Simulation summary

CuC4ONH7Cl (C2/m), (100) surface, ending in O (out of CuC2ONH2) over H (out of 3 H), C, CH2, 2 H (out of 3 H), CuC2NH2 (out of CuC2ONH2) and 2 Cl, from the bulk band edges
functional: HSE06
IP: 6.11 eV

ZnBe<sub>2</sub>Se<sub>3</sub> (Cc, monoclinic), (101) face, outermost layer Se, subsurface ZnBe<sub>2</sub>Se, from the bulk band edges
functional: HSE06
IP: 6.32 eV